Simulation summary

Compound, Space group, System, Theory, Remark, Formation enthalpy [eV]
KBrF4, I4/mcm, "neutral F interstitial, 24-atom cell, from the pure elements", PBEsol, -, 0.28
Sb2SnSe5, P1, "neutral Sb vacancy (site 1 of 2), 32-atom cell, from the pure elements", PET-OMat-S+D3(BJ) (machine-learned potential), -, 0.92
In3Al2AsSb4, "C2, no. 5", "neutral aluminum-site vacancy, 30-atom cell, chemical potentials of the pure elements", PBEsol, -, 2.46
Ca2Rh3CuSb4, "P-4m2, no. 115", "neutral hydrogen interstitial defect, 30-atom cell, chemical potentials of the pure elements", PBEsol, -, -0.01
MgBi4O8, "P-1, no. 2", "neutral bismuth-site vacancy (site 2 of 3), 26-atom cell, chemical potentials of the pure elements", TPSS, doubtful: it includes the strain energy of another functional's geometry, 5.62
In7N2PAs4, Imm2, "neutral P interstitial, 28-atom cell, from the pure elements", r2SCAN, -, 0.52
Y2Ir4RhB4, "Fmmm, no. 69", "neutral yttrium-site vacancy, 33-atom cell, chemical potentials of the pure elements", MS-B86bl, doubtful: it includes the strain energy of another functional's geometry, 3.42
RhPtSi, F-43m, "neutral Si vacancy, 48-atom cell, from the pure elements", MS-PBEl, doubtful: it includes the strain energy of another functional's geometry, 5.07
LuScHfO5, "Cmc2_1, no. 36", "neutral oxygen-site vacancy (site 1 of 5), 32-atom cell, chemical potentials of the pure elements", r2SCAN, -, 6.91
Zr3NO, R-3, "neutral Zr interstitial, 30-atom cell, from the pure elements", LDA, doubtful: it includes the strain energy of another functional's geometry, 3.69
Ti5P3, P63/mcm, "neutral Ti vacancy (8-fold site), 32-atom cell, P-rich", LDA, doubtful: it includes the strain energy of another functional's geometry, 0.14
Y2SSeH2, "P-3m1, no. 164", "neutral hydrogen-site vacancy, 54-atom cell, chemical potentials of the pure elements", PBEsol, -, 1.06
CsSrN9, "C2/c, no. 15", "neutral argon interstitial defect, 44-atom cell, chemical potentials of the pure elements", r2SCAN, -, 1.33
PdNi2S4, "I4_1/amd, no. 141", "neutral antisite nickel on the palladium sublattice, 28-atom cell, chemical potentials of the pure elements", N12, doubtful: it includes the strain energy of another functional's geometry, -0.12
HfSnS2Te2, P-3m1, "neutral H interstitial, 24-atom cell, from the pure elements", HSE06+D3(BJ), doubtful: it includes the strain energy of another functional's geometry, 0.52
NbWS3Te, "Pm, no. 6", "neutral antisite tellurium on the tungsten sublattice, 36-atom cell, chemical potentials of the pure elements", PET-OMAD-S (machine-learned potential), doubtful: it includes the strain energy of another functional's geometry, 3.76
K2Pb2AsSb, P3m1, "neutral Sb vacancy, 24-atom cell, from the pure elements", MACE-MPA-0 (machine-learned potential), -, 1.18
Sr2Zn3Ga4Ge, P-4m2, "neutral Ge-on-Zn antisite (5-fold site), 30-atom cell, from the pure elements", PBEsol, -, -0.13
CaRuPb2O6, "P2_1/c, no. 14", "neutral lead-site vacancy, 40-atom cell, chemical potentials of the pure elements", N12, doubtful: it includes the strain energy of another functional's geometry, 2.60
La5Si3O, "Fmmm, no. 69", "neutral lanthanum-site vacancy (17-fold site), 36-atom cell, chemical potentials of the pure elements", PET-MAD-S 1.6 (machine-learned potential), -, 2.22
Zr4SnS8, "R-3m, no. 166", "neutral native zirconium interstitial, 26-atom cell, chemical potentials of the pure elements", PET-OMat-S (machine-learned potential), -, -0.74
HfSeTe, "C2/m, no. 12", "neutral tellurium-site vacancy, 36-atom cell, chemical potentials of the pure elements", r2SCAN+D3(BJ), -, 3.08
FePd2Cu, "P4/mmm, no. 123", "neutral palladium-site vacancy, 32-atom cell, chemical potentials of the pure elements", MACE-MPA-0 (machine-learned potential), -, 1.64
BaGa3Si, "I4mm, no. 107", "neutral gallium-site vacancy (5-fold site), 45-atom cell, chemical potentials of the pure elements", PBEsol, -, 1.29
CaCu3S3, "R-3, no. 148", "neutral native sulfur interstitial, 28-atom cell, chemical potentials of the pure elements", HSE06, doubtful: it includes the strain energy of another functional's geometry, 1.31
Y4Sn3, "I-43d, no. 220", "neutral yttrium-site vacancy, supercell of 28 atoms, under yttrium-rich conditions", PET-OMat-S (machine-learned potential), -, 2.76
ScSb, P63/mmc, "neutral Ar interstitial, 32-atom cell, Sb-rich", r2SCAN, -, 6.69
HfTi3Ga2, "Pmc2_1, no. 26", "neutral gallium-site vacancy (next to 1 Hf and 8 Ti), 24-atom cell, chemical potentials of the pure elements", r2SCAN-L, doubtful: it includes the strain energy of another functional's geometry, 2.65
Cd5Zn3Se8, "P3m1, no. 156", "neutral antisite cadmium on the zinc sublattice (site 3 of 3), 48-atom cell, chemical potentials of the pure elements", HSE06, -, 0.06
Mg4RhPd2Au, R-3m, "neutral Mg-on-Rh antisite, 32-atom cell, from the pure elements", PBEsol, doubtful, 0.92
W7MoN8, "P2, no. 3", "neutral nitrogen-site vacancy (site 3 of 3), 32-atom cell, chemical potentials of the pure elements", r2SCAN+SOC, doubtful: it includes the strain energy of another functional's geometry, -0.13
MoPd2, "I4/mmm, no. 139", "neutral palladium-site vacancy, supercell of 27 atoms, under palladium-rich conditions", r2SCAN, -, 2.12